| Formula | Space group | System | Functional | Result | expt. |
|---|---|---|---|---|---|
| CoNi2Si6 | P-3m1 | - | r²SCAN | bulk modulus B_0 182 GPa | - |
| CuSnSi3As3 | Cm | - | r²SCAN | crystal density 4.56 g/cm^3; signed distance to the hull of all other phases (positive above) 168 meV per atom; E_coh per atom 3.65 eV per atom; density of states at the Fermi energy 0.03 per eV per atom | - |
| TiWBC | Cmcm | - | r²SCAN | crystal density 10.17 g/cm^3; signed distance to the hull of all other phases (positive above) 8 meV per atom; E_coh per atom 7.33 eV per atom; density of states at the Fermi energy 0.29 per eV per atom | - |
| OsAlSb | Cmce | - | r²SCAN+rVV10 | magnetization M 0.00 μ_B/atom | - |
| α-VO(SO4) | - | - | r²SCAN | ΔE_f -1.91 eV per atom | VO(SO4) (phase not stated): formation enthalpy -312.5 kcal/mol, or -1.936 eV/atom (298 K) |
| orthorhombic NbO(PO4) | Pnma | - | r²SCAN | G 48 GPa; Young's modulus (Y) 114 GPa | - |
| ZrSiS | P4/nmm | - | r²SCAN | average surface energy of the equilibrium crystal shape 0.75 J/m²; dominant facet family's share of the equilibrium crystal shape (ECS) area 63 %; Wulff shape flatness 3.69; Wulff shape elongation 1; sphericity of the Wulff shape 0.71; formation energy of a 5 nm nanoparticle -1.222 eV per atom | - |
| CaIrAs | Pnma | - | r²SCAN | ΔE_f -0.82 eV per atom | - |
| ilmenite-type NaNbO3 | R-3 | - | r²SCAN | calculated E_gap 4.57 eV | NaNbO3 (Pbcm): band gap 3.48 eV |
| SrNd2Os3Si9(31-1) surface | Cm | - | r²SCAN | surface energy per unit area 1.45 J/m² | - |
| UZrN2 | R-3m | - | PBEsol | ΔE_f -1.67 eV per atom | - |
| CsGaTeS | C2/m | - | HSE06 | calculated minimum direct band gap 2.98 eV; calculated band gap with SOC 2.58 eV | - |
| Si33C31 | Pm | - | r²SCAN | ΔE_f -0.23 eV per atom | - |
| FeBeSi | I4mm | - | HSE06 | calculated minimum direct band gap 2.09 eV | - |
| HgF2·H2O | P-1 | - | HSE06 | calculated E_gap 3.62 eV | - |
| Ag3OsO6 | R-3 | - | r²SCAN | average volume per atom 13.1 Å3/atom | - |
| MgRuRhIrGeSi | Pnma | - | r²SCAN | G 53 GPa; Young's modulus (Y) 140 GPa | - |
| KCa23Zr3TaO32 | Cm | - | r²SCAN0 | average volume per atom 14.4 Å3/atom | - |
| Cu5Ge(001) surface | C2/m | - | r²SCAN | vacuum work function 4.70 eV | - |
| chalcopyrite BeCN2(110) surface | I-42d | - | r²SCAN | valence band maximum below the vacuum level 6.37 eV | - |
| Ra(NO3)2(011) surface | Pnma | - | r²SCAN+rVV10 | surface energy per unit area 0.32 J/m² | - |
| Fe5Zn | P4/mmm | (001) surface, slab: large | RPBE | E_ad of H using RPBE -0.24 eV; E_ad of N using RPBE -0.97 eV; hydrogen adsorption energy minus nitrogen adsorption energy calculated with the RPBE functional 0.73 eV | - |
| GeNb2S4 | Pmma | - | r²SCAN+rVV10 | average volume per atom 18.8 Å3/atom | - |
| Cs2NiSb2 | Cmcm | - | r²SCAN | average surface energy of the equilibrium crystal shape 0.23 J/m²; dominant facet family's share of the equilibrium crystal shape (ECS) area 45 %; Wulff shape flatness 1.06; Wulff shape elongation 2.82; sphericity of the Wulff shape 0.81; formation energy of a 5 nm nanoparticle -0.387 eV per atom | - |